Computed values

Me-amd/NiSi(111) (Ni/Si-terminated), 1.54 nm² cell, Me-amd: N,N'-dimethylacetamidinate
functional: optB88-vdW//rev-vdW-DF2
remark: not checked against measurements; the surface itself rearranges; a forced packing, past saturation
mean formation energy per adsorbate (5.2 per nm², against CH4(g), NH3(g) and H2(g)): 4.40 eV

rutile GeO2 in P42/mnm, Nb on Ge's site, charge +1, atom: O with 2 Ge at 1.89 Å and 1 Nb at 1.97 Å, 2.0 Å from the defect
functional: HSE06 ΔSCF on r2SCAN geometries
remark: such values missed their lab check
core-level O 1s binding-energy shift (relative to the perfect crystal): 0.48 eV

hydroxylated ZrO2(-111) in the monoclinic phase, with 4.5 bridging OH/nm², reaction O-H* + Hf(NMe2)4 → O-Hf(NMe2)3* + HNMe2 (Hf(NMe2)4 = tetrakis(dimethylamido)hafnium), 1.33 nm² cell, gas at 10 Pa
functional: transition-state theory on rev-vdW-DF2//r2SCAN+rVV10
remark: this method missed its lab check on sticking probabilities; includes a rearrangement of the surface
log10 of the net rate per site in s⁻¹, ignoring competing reactions (150 °C): 4.1
log10 of the net rate per site in s⁻¹, ignoring competing reactions (250 °C): 4.1
log10 of the net rate per site in s⁻¹, ignoring competing reactions (350 °C): 4.0
log10 of the net rate per site in s⁻¹, ignoring competing reactions (450 °C): 3.9

InGaZnO4 in P2/m, W substituting for In adjacent to Li substituting for Zn (W_In–Li_Zn), with its cations ordered, in its lowest form at each charge
functional: HSE06 hybrid DFT
remark: the supercell may bias an open shell's anisotropy; not checked against measurements
change in formation energy at a hydrostatic volume change of -1.5% (charge 0): -86 meV
change in formation energy at -2% biaxial strain in the (001) plane (charge 0): -87 meV
change in formation energy at -1% strain under uniaxial stress along [100] (charge 0): 4 meV
change in formation energy at +1% strain under uniaxial stress along [100] (charge 0): -2 meV

amorphous indium zinc oxide with an atomic In:Zn ratio of 1:3, In atom (with a share of the trapped electrons; neighbours O at 2.14, 2.19 and 2.20 Å; nearest metal Zn at 2.86 Å; 1.7 Å from the defect) at an O vacancy (charge 0; the missing O was bonded to 1 In and 3 Zn; nearest metals In at 1.7 Å, Zn at 1.8 Å, Zn at 1.9 Å, Zn at 2.3 Å and Zn at 3.4 Å)
functional: r2SCAN meta-GGA
remark: a learned potential made the glass
gain of s electrons in the atom's sphere (relative to the same atom without the defect): 0.15

gas-phase dissociative ionization e⁻ + Ta(OEt) → Ta⁺ + OEt + 2 e⁻
functional: ωB97M-V//ωB97X-D3(BJ)
remark: not checked against measurements; an atom's spin-orbit lowering may be too small; a structure keeps a stray imaginary mode
thermochemical threshold energy at 0 K: 11.92 eV

perovskite (SrTiO3)_8 containing 1 substitutional Ca at Sr positions, stress-free, space group P1, pseudocubic axes a ≤ b ≤ c
functional: r2SCAN+rVV10
remark: this method missed its lab check; functionals disagree on whether it's polar; the cell is polar, so this may be a frozen ferroelectric's response; omits the quantum motion that keeps real SrTiO3 non-polar
soft-mode frequency along a: 57 cm-1
soft-mode frequency along b: 57 cm-1
soft-mode frequency along c: 43 cm-1
soft-mode share of the ionic permittivity along a: 0.18
soft-mode share of the ionic permittivity along b: 0.16
soft-mode share of the ionic permittivity along c: 0.32

alpha-quartz SiO2 in P3_221, B at an interstitial site (B_i), in its lowest form at each charge
functional: HSE06 hybrid DFT
remark: not checked against measurements
relaxation volume (charge +1, Fermi level at the valence band top): 22.0 Å³
relaxation volume (charge +1, Fermi level at the conduction band bottom): 38.8 Å³
slope of the formation energy with tensile biaxial strain in the (001) plane (charge +1, Fermi level at the valence band top): -56 meV/%
slope of the formation energy with tensile strain under uniaxial stress along [100] (charge +1, Fermi level at the valence band top, minimum over orientations): -136 meV/%
slope of the formation energy with tensile strain under uniaxial stress along [100] (charge +1, Fermi level at the valence band top, maximum over orientations): 30 meV/%

Si4O5N2/Si(001) interface, Si atom (bonded to 1 O at 1.62 Å, 1 N at 1.84 Å and 2 Si at 2.36 to 2.41 Å; 2.3 Å from the defect's centre; 0.7 Å into the Si from the interface) at interstitial H (charge +1; at the interface) in a stack
functional: HSE06 ΔSCF
remark: atoms' shifts narrowly missed their lab check; one small model of the interface; the frozen core made Si's shifts 12% too large in test molecules
core-level Si 2p binding-energy shift (relative to the mean line inside the Si without the defect): 2.35 eV

Nb in Im-3m, in tension along [110], other stresses relaxed
functional: RPBE
remark: past the first instability in r2SCAN
true tensile stress (at 15% tensile strain): 14.9 GPa
true tensile stress (at 17.5% tensile strain): 17.6 GPa
true tensile stress (at 20% tensile strain): 20.0 GPa
true tensile stress (at 22.5% tensile strain): 21.9 GPa
true tensile stress (at 25% tensile strain): 23.3 GPa
true tensile stress (at 27.5% tensile strain): 24.6 GPa

formation of SiCl3 and H2O from SiHCl3 and OH via gas-phase abstraction
functional: r2SCAN-D4 on a saddle from the learned potential OrbMol-v2
remark: not checked against measurements; DFT didn't confirm this saddle
transition-state electronic energy relative to the separated reactants (doublet path): -15.3 kJ/mol

polar dissociation of an isolated TaClBr4 molecule to TaBr4⁺ and Cl⁻ by electron impact
functional: ωB97M-V//ωB97X-D3(BJ)
remark: not checked against measurements
thermochemical threshold energy at 0 K: 6.88 eV

amorphous gallium zinc oxide with an atomic Ga:Zn ratio of 2:1, Zn atom (neighbours O at 1.92, 1.96, 1.97 and 1.99 Å; H at 1.77 Å; nearest metal Ga at 2.91 Å; 1.77 Å from the defect) at an O vacancy holding two H (charge +1; as two H on metals; the missing O was bonded to 2 Ga and 2 Zn; nearest metals Ga at 2.2 Å, Zn at 2.4 Å, Ga at 2.4 Å, Zn at 2.6 Å and Ga at 3.6 Å)
functional: r2SCAN meta-GGA
remark: a learned potential made the glass; this form is never the stable one in HSE06
net s spin on the atom (in its PAW sphere): -0.008 electrons
net p spin on the atom (in its PAW sphere): 0.001 electrons
net d spin on the atom (in its PAW sphere): 0.072 electrons

gaseous SiMe2I⁺, cation of: iododimethylsilicon
functional: ωB97M-V//ωB97X-D3(BJ)
ground-state spin multiplicity: 1

dissociation of an isolated FeBr(CO)4 molecule into Fe(CO)4 and Br⁻ upon capture of a free electron
functional: B2GP-PLYP-D3(BJ)//ωB97X-D3(BJ)
remark: not checked against measurements; a ground state's spin is unsure; spin-contaminated
thermochemical threshold energy at 0 K: -0.49 eV

reaction SiBr* + H* → HBr* + Si* on Si/Ti-terminated C54-TiSi2(131) (axes a < b < c)
functional: optB88-vdW//rev-vdW-DF2
remark: not checked against measurements
reaction energy (each species adsorbed separately): 0.79 eV

gas-phase reaction FeF2 → FeF + F
functional: ωB97M-V//PBE0-D3(BJ)
remark: a ground state's spin is unsure
bond dissociation enthalpy at 298 K: 564.1 kJ/mol
Gibbs energy of reaction at 298 K and 1 bar: 525 kJ/mol
Gibbs energy of reaction at 500 K and 1 bar: 498 kJ/mol
Gibbs energy of reaction at 700 K and 1 bar: 471 kJ/mol

LiNbO3-type LiTaO3, Ti at an interstitial site (Ti_i)
functional: DD-RSH-CAM
remark: a lower state may be missing; the guest may have taken a host atom's site; less sure for a partly filled d or f shell; this method missed its lab check
transition level above valence band (+4/+3): 4.16 eV
transition level below conduction band (+4/+3): 2.46 eV
transition level above valence band (+3/+1): 5.77 eV
transition level below conduction band (+3/+1): 0.85 eV
transition level above valence band (+1/0): 5.95 eV
transition level below conduction band (+1/0): 0.67 eV

AlF3 adsorbed on the Al/Co termination of CoAl(110)
functional: rev-vdW-DF2
remark: this method missed its lab check on binding energies
harmonic free energy of adsorption at 10 Pa (200 °C): -0.59 eV
harmonic free energy of adsorption at 10 Pa (300 °C): -0.33 eV
harmonic free energy of adsorption at 10 Pa (400 °C): -0.08 eV

the reactant complex of the gas-phase reaction Ru(C2H5)Cp(CO) + Si(OH)(CH3)(OSiH3)2 → RuH(OSi(CH3)(OSiH3)2)(C2H5)Cp(CO), singlet; second reactant: a molecular model of a silanol beside a methyl; surface modeled: a low-k organosilicate
functional: PW6B95-D3(BJ)//ωB97X-D3(BJ)
remark: not checked against measurements
enthalpy at 298 K relative to the separated reactants: -46.5 kJ/mol

gas-phase reaction Hf(CH3)2Cp2 + Si(OH)(OSiH3)3 → Hf(OSi(OSiH3)3)(CH3)2Cp + CpH, second reactant: a molecular model of a lone silanol; surface modeled: silica
functional: r2SCAN-D4//ωB97X-D3(BJ)
remark: not checked against measurements
reaction enthalpy at 298 K: -20.9 kJ/mol

wz-AlN containing Mg and Hf at overall cation-site fractions of 12.5% and 12.5%, with the dopants arranged in unbroken columns along [0001], stress-free, Al36Mg6Hf6N48 cell
functional: DFT (PBEsol)
longitudinal sound speed along c at open circuit: 8.29 km/s

displacement of one H2O from [Ni(H2O)6]²⁺(aq) by C7H5O2⁻(aq) to form [Ni(C7H5O2)(H2O)5]⁺(aq), ligand, in any protonation state: benzoate
functional: r2SCAN-D4/SMD//B3LYP-D4 with 12 explicit outer waters
remark: the same calculation in ωB97M-V/SMD missed its lab check; the method's mean absolute error on like measurements is 1.9 log units
log10 of the binding constant at 25 °C: 4.7

Σ17 (223)[1-10] symmetric tilt grain boundary in rock-salt TiN
functional: r2SCAN + Landauer transport
remark: this method missed its lab check on pure metals' clean boundaries; may not be converged
specific resistance: 1.13 fΩ m²
mean electron reflection probability: 59.7 %
Landauer conductance per area: 0.5280 ×10¹⁵ S/m²